Computed values

CuAu-ordered GaSb0.5As0.5, Ga-site Al, 1 out of 16 / PBE+D3 (remark: doubtful: it includes the strain energy of another functional's geometry) / substitutional energy: -0.11 eV
HfZrH4 (Imma), Ta substituting for Zr (site 2 of 2), 1 in 4 / DFT (PBE) (remark: doubtful: it includes the strain energy of another functional's geometry) / substitutional energy: 1.64 eV
LiC6 (Cmmm, no. 65), C-site N, 1 out of 24 / DFT (PBE) / substitutional energy: 1.41 eV
TaWSe4 (P-6m2, no. 187), Ta-site Sc, 1 out of 4 / PET-OMat-S (machine-learned potential) (remark: doubtful: it includes the strain energy of another functional's geometry) / substitutional energy: -0.59 eV
Cd6SSe5 (R3), Sb substituting for Cd (site 3 of 4), 1 in 12 / DFT (PBEsol) (remark: doubtful: it includes the strain energy of another functional's geometry) / substitutional energy: 2.48 eV
NbRu2Al (Fm-3m, no. 225), Nb-site Ta, 1 out of 8 / DFT (r2SCAN) / substitutional energy: -0.30 eV
KBr (R-3m, no. 166), Br-site Se, 1-in-16 doping, with -2.4% equibiaxial strain parallel to (111) / MACE-MPA-0+D3(BJ) (machine-learned potential) / substitutional energy: 2.72 eV
Si3CGe2 (Cm), As substituting for C (site 2 of 2), 1 in 6 / DFT (r2SCAN) / substitutional energy: -0.77 eV
GeFe2O4 (I41/amd, no. 141), Ge-site In, 1 out of 4 / DFT (PBEsol) (remark: doubtful) / substitutional energy: 0.43 eV
Na3Ag2Cl5 (C2/m, no. 12), Na-site Mg (site 1 of 2), 1 out of 9 / DFT (PBEsol) (remark: doubtful: it includes the strain energy of another functional's geometry) / substitutional energy: 1.44 eV
B6As (R-3m, no. 166), As-site Se, 1 out of 4 / DFT (PBE) (remark: doubtful: it includes the strain energy of another functional's geometry) / substitutional energy: 1.51 eV
PbS (I4/mmm, no. 139), S-site P, 1-in-16 doping, with -0.5% equibiaxial strain parallel to (001) / DFT (PBE) / substitutional energy: 1.80 eV
InPbTe2 (R-3m, no. 166), In-site Sb, 1 out of 7 / SevenNet-l3i5 (machine-learned potential) / substitutional energy: 0.48 eV
Al3NP2 (C222, no. 21), N-site C, 1 out of 4 / MACE-MPA-0 (machine-learned potential) / substitutional energy: 2.42 eV
cubic SrF2 (Fm-3m), Ag substituting for Sr, 1 in 8 / WC (remark: doubtful: it includes the strain energy of another functional's geometry) / substitutional energy: 9.36 eV
ordered In0.75Ga0.25P0.75As0.25 (Cm, no. 8), In-site Cd (site 2 of 3), 1 out of 12 / PBEsol+D3 (remark: doubtful: it includes the strain energy of another functional's geometry) / substitutional energy: 0.72 eV